a w-AlN(0001) capacitor (Pt(111) electrodes, shorted, V = 0) (8 cation planes thick, fcc Pt strained to fit the film, abrupt single-domain model, with 1/3 N removed and 1/3 O added for each outermost cation at its top interface, polarized toward the top interface) was studied in r2SCAN+rVV10 (remark: not checked against measurements), where its mean out-of-plane polar cation-anion offset in the bulk equals 0.59 Å.

a shorted capacitor of tetragonal (P4mm) BaTiO3 (001) on SrO-ended SrRuO3(001) and under Al(001) (17 cation planes thick, ending in TiO2, cubic perovskite SrRuO3 and fcc Al strained to fit the film, abrupt single-domain model, polarized away from the top interface) was studied in r2SCAN+rVV10 (remark: not checked against measurements), where its mean out-of-plane polar cation-anion offset in the bulk equals 0.14 Å.